Simulation summary

the dissociation of adsorbed AlH(CH3)2 into adsorbed Al(CH3)2 and H on CH2CHCH2-precovered Al/Ni-terminated NiAl(110) (3.2 CH2CHCH2/nm²) (surface cell area 0.94 nm²) was studied in rev-vdW-DF2 (remark: this method missed its lab check on clean surfaces' barriers; the layer rearranges into a lower form than its reference), where its ETS − E(separately adsorbed products) equals 0.32 eV.
A calcium–carbon defect pair (Ca_Hf–C_O) in m-HfO2 (0 charge state, total spin 1, O site with 3 bonds to Hf averaging 2.08 Å, approximate point group C1) was studied in HSE, where its integrated spin density summed over all C sites equals 1.25 electrons, its integrated spin density summed over all Ca sites equals 0.04 electrons, its integrated spin density summed over all Hf sites equals 0.21 electrons and its integrated spin density summed over all O sites equals 0.50 electrons.
Within DD-r2SCAN, a vacancy–zirconium defect pair (V_O–Zr_Ga) in monoclinic Ga2O3 (CN(Ga site) = 6 O at 2.00 Å on average, CN(O site) = 3 Ga at 1.87 Å on average, total moment 1 μ_B in the +2 charge state and 0 μ_B in the +1 charge state, using the metastable structure of the +2 charge state) (remark: one charge is never the lowest (negative U); the pair isn't bound at some charges) is found to have a configuration-coordinate difference ΔQ between the q = +2 and q = +1 equilibrium geometries of 3.87 amu^½ Å and a max. atomic displacement, +2/+1 of 0.29 Å.
Within rev-vdW-DF2//r2SCAN+rVV10, the etch step *OH + *OH → *O + H2O(g) (H2O forming from OH and a neighbouring OH; once the site has reacted with 2 HBr) on pristine rutile SnO2(110) (1.29 nm² surface cell) (remark: not checked against measurements; sensitive to the slab's thickness; the initial surface may have a lower form) is found to have a ΔE‡ of 2.14 eV and a reverse barrier height measured from the adsorbed product state of 0.68 eV.
AlH2(CH3)* → AlH2* + CH3* on Al/Ru-terminated RuAl(110) was studied in rev-vdW-DF2 (remark: this method missed its lab check; a bond is so stretched that an adsorbate may be little more than its pieces; the barrier may be far too high, as the path may not begin at the reactant's lowest pose; no saddle, as the path falls straight to the products), where its energy of the highest point on the proposed path relative to the adsorbed reactant equals 1.22 eV.
the reaction Ru(cymene)(chd)* → Ru(cyclo[C(CH(CH3)2)CHCHC(CH2)CHCH])(chd)* + H* on Ru(0001) precovered with 7.5 O per nm² (1.59 nm² cell, chd: 1,3-cyclohexadiene, cymene: p-cymene) was studied in rev-vdW-DF2 (remark: this method missed its lab check on clean surfaces' barriers; it binds differently on the clean surface), where its transition-state energy relative to that on the clean surface, both referenced to the gas phase equals 0.85 eV.
the surface reaction cod* + O* → cyclo[CH2CH2CHCHCH2CHCHCH]* + OH* on the (100) facet of Rh (cod: 1,5-cyclooctadiene) was studied in optB88-vdW//rev-vdW-DF2 (remark: the same calculation in rev-vdW-DF2 missed its lab check; a lower path, on which other bonds change too, may exist), where its ΔE‡ from the separately adsorbed reactants equals 1.18 eV.
O interstitial in low-density amorphous InGaZnO4 (5.53 g/cm³) (at a site where it rests at charge 0 as a peroxide ion, with O bonded to Ga at 1.86 Å, and O bonded to Zn at 2.12 Å, Zn at 2.14 Å, In at 2.22 Å) was studied in r²SCAN (remark: a learned potential made the glass; not checked against measurements, and a related check on crystals missed; a single hole may be bound too weakly; one site in one model), where its (-/0) defect level below the bottom of the conduction band equals 0.75 eV and its acceptor ionization energy (-/0) equals 0.75 eV.
The band of the symmetric Ge-H stretch of GeH3 bonded to Ge (one mode per cell) at the reacting site after the step GeH4(g) → GeH3* + H* (at the two atoms of one dimer (bare Ge and bare Ge)) on germanium (001) (clean, 2x1 reconstruction) (cell area 2.6 nm²) was studied in r2SCAN+rVV10 (remark: not checked against measurements; the product may have lower forms), where its IR intensity per cell with the field normal to the surface equals 32 km/mol.
An O atom (bonded to 3 In and 1 Zn; 3.19 Å from the defect) at an O vacancy with one H 2.5 Å away (charge -1; as H on metal; the missing O was bonded to 3 In and 1 Zn; the metals nearest to the vacant site are In at 1.6 Å, In at 1.8 Å, Zn at 2.7 Å, In at 2.7 Å and In at 3.3 Å) in amorphous mixed oxide of indium, gallium and zinc in the atomic proportions 5:1:3 was studied in r²SCAN (remark: such values missed their lab check; a learned potential made the glass; metals trap two of the electrons, and in HSE06 such forms are almost never as stable as charge +1), where its ¹⁷O NMR quadrupolar coupling parameter C_Q equals 3.40 MHz and its asymmetry ηQ of the quadrupole coupling tensor equals 0.16.
Within r²SCAN, an O atom (bonded to 4 Zn; 3.56 Å from the defect) at interstitial H (charge +1; as a hydroxyl; nearest metals Zn at 2.3 Å, Zn at 2.4 Å, Zn at 2.5 Å, Zn at 2.8 Å and In at 3.3 Å) in amorphous In-Zn oxide (In:Zn = 1:3) (remark: not checked against measurements; a learned potential made the glass; includes a lasting rearrangement of the glass; without the cell's charged background, about 0.2 eV higher per unit of positive charge; with the core hole its sign may differ) is found to have an initial-state O 1s core-level shift (CLS) from the mean O binding energy in the defect-free film of 0.09 eV and a defect-induced initial-state shift in the O 1s binding energy of the same atom of 0.12 eV.
Within r2SCAN+rVV10, the reaction P-O + HCl → P-Cl + H-O of one molecule with one P-O bond in borophosphosilicate glass with three B and two P to 14 Si (modelled as Si28B6P4O75) (at one 1.56 Å bond picked as typical, with the attacked P bonded to 4 O, and the leaving O to 1 P and 1 Si at an angle of 138° to the bond) (remark: the glass is a bond-switching model; rough, as the saddle's unstable mode wasn't resolved) is found to have a ZPE correction to the TS energy (relative to the gas-phase molecule and the empty glass) of 0.08 eV.
An F atom (bonded to C, and to Mo of the surface) of intact adsorbed CF2 on Mo(110) slab with a p(2×1) array of O adatoms in threefold-coordinated hollows (½ monolayer) (adsorbate coverage of 0.89 per nm²) was studied in r2SCAN+rVV10, where its length of the F–C bond equals 1.44 Å, its distance from adsorbate F to the bonded surface Mo atom equals 2.40 Å and its height h above the top non-H atom of the adsorbate-free slab equals 1.0 Å.
Randomly placed Pd atoms on Co sites in CoSi2 (Fm-3m) (2.9 per 100 lattice sites, or 9% of the Co sites) was studied in GGA-PBEsol, where its typical Pd–Pd nearest-neighbor distance equals 3.83 Å, its typical nearest-neighbor distance from Pd to Co equals 3.77 Å, its typical nearest-neighbor distance from Pd to Si equals 2.42 Å, its typical Co–Co nearest-neighbor distance equals 3.75 Å, its typical nearest-neighbor distance from Co to Si equals 2.28 Å and its typical Si–Si nearest-neighbor distance equals 2.60 Å.
Within LAK on r2SCAN geometries, anatase TiO2 (I41/amd) with Ta on 6.25% of the Ti sites (1.8×10²¹ cm⁻³) (periodic array of neutral dopants, at the undoped r2SCAN lattice, no spin-orbit coupling) (remark: not checked against measurements) is found to have a carrier group velocity at the Fermi surface divided by that of the pristine host band, corrected for the array's zone folding of 1.01, a Fermi-surface spectral weight of the unfolded band of 99 %, a contribution of tantalum orbitals to the band on the Fermi surface (FS) of 2.4 % and a pre-doping band weight on the replaced atom at EF of 6.0 %.
gaseous CrCp(CO)(NO)⁺ (doublet, cation of: carbonyl(cyclopentadienyl)(nitrosyl)chromium) was studied in ωB97X-D3(BJ) (remark: a ground state's spin is unsure), where its zero-point energy EZP equals 2.763 eV.
Vacancy-mediated tungsten diffusion in NbB2 (P6/mmm, no. 191) (on the Nb sublattice, in a pair with one Nb vacancy) was studied in optB86b-vdW on r2SCAN geometries (remark: not checked against measurements), where its vacancy–solute binding energy, positive for attraction equals 0.16 eV.
A vacancy–silicon defect pair (V_P–Si_In) in InP (charge 0, Cs symmetry, local vibrational mode: the 4th highest of 6, in a phonon gap) was studied in r²SCAN, where its fraction of the mode's kinetic energy on a nearby In atom (3rd largest contribution among 3 such atoms) equals 0.04 and its displacement angle θ relative to ⟨111⟩ (defect Si) equals 7 °.
NO on Al-terminated Ni2Al3(10-11) was studied in r2SCAN+rVV10//rev-vdW-DF2 (remark: the same calculation in rev-vdW-DF2 missed its lab check on binding energies), where its harmonic ΔG_ads at 200 °C, 10 Pa equals -3.11 eV, its harmonic ΔG_ads at 300 °C, 10 Pa equals -2.85 eV and its harmonic ΔG_ads at 400 °C, 10 Pa equals -2.59 eV.
Within r2SCAN+rVV10, initially bare Cu2O(111), after adsorbing 7.3 HCl per nm² (1.24 nm² cell) (remark: a rebuilt layer, which a real surface needn't reach) is found to have a Bader charge state (average net charge) of newly added H attached to 1 O of 0.63 e and an average H–O distance for added H with 1 bonded O neighbours of 0.977 Å.
Within r²SCAN, a tin–sulfur defect pair (Sn_Si–S_O) in alpha-quartz SiO2 (P3221, no. 154) (lowest formation energy configuration for each q) (remark: not checked against measurements) is found to have a P_min (q = 0), lowest principal value of the elastic dipole tensor Pij (P > 0 for expansion) of 3.7 eV, a second-largest principal component of the elastic dipole tensor for charge state 0 (positive if the defect expands the lattice) of 9.1 eV and a highest principal component of the elastic dipole tensor, P_max (charge state 0, positive for expansion of the host) of 14.4 eV.
the intermediate in the aqueous cleavage of the Hf-O bond of Hf(OH)3-OAl(OH)2(H2O) (a cluster model of doped or mixed HfO2) by H3PO4 (3 further explicit waters, etchant at 1 mol/L, a path on which the metal first binds the new group; at this point: with the bond whole and a new group other than water on the metal) was studied in B3LYP-D4/C-PCM, where its distance between the central Hf and the leaving O equals 2.153 Å.
Within r2SCAN on HSE06 geometries, a hafnium–beryllium defect pair (Hf_Al–Be_Al) in AlN (charge -1, spin 1/2, about C1 symmetry, nucleus: Al with 4 N at 1.88 to 1.92 Å, 3.0 Å from the atom with the most spin) (remark: the isotropic part lacks core polarization) is found to have an isotropic ²⁷Al HFCC of 4.06 MHz and a ²⁷Al dipolar hyperfine coupling b (A∥ = a_iso + 2b) of 6.42 MHz.
Within HISS + one-dimensional multiphonon theory with HSE06 coupling, an aluminum atom occupying a titanium lattice site (Al_Ti) in rutile TiO2 (net magnetization 1 μB (q = 0), 0 μB (q = -1)) (remark: depends on the cell's size; other routes probably dominate; such values missed their lab check badly, and real capture can be far faster) is found to have an electron capture cross-section σn at 300 K via direct multiphonon emission, defect charge q = 0 before capture of 1.3e-24 cm².